Calculated properties

compound & system & functional & remark & Δ_subS at 298 K and 1 bar [J/(mol K)] \\
\hline
solid C7H16BN (SMILES [BH3-][N+]12CCC(CC1)CC2) & molecular crystal structure, sp. gr. P213, primitive cell containing 4 f.u. & rev-vdW-DF2 & this method missed its lab check on differences between like compounds; probably too high, as the crystal has no thermal expansion or disorder & 181 \\
solid Mg(tmeda)(hfac)2 & 2 formula units per primitive cell of the C2/c molecular crystal & rev-vdW-DF2 & this method missed its lab check on differences between like compounds; probably too high, as the crystal has no thermal expansion or disorder & 263 \\
the sublimation 1/2 Al2(C8H15N2)2(Et)4(s) → AlC12H25N2(g) (C8H15N2 has SMILES CCC(C)N=C1CCC[N-]1) & molecular crystal, space group P21/c, 2 formula units per primitive cell & rev-vdW-DF2 & this method missed its lab check on differences between like compounds; probably too high, as the crystal has no thermal expansion or disorder & 268 \\